DFT results

Formula & Space group & System & Functional & Volume [Å^3/atom] \\
\hline
CuSr & P6$_{3}$/mmc, #194 & - & r2SCAN+rVV10 & 30.6 \\
MoO$_{3}$·H$_{2}$O & P2$_{1}$/c, #14 & - & r2SCAN+rVV10 & 10.2 \\
BiTl$_{2}$Sr & P4/mmm, #123 & - & r2SCAN & 32.1 \\
Na4Ti3OsO12 & R3c & no spin & r2SCAN & 11.1 \\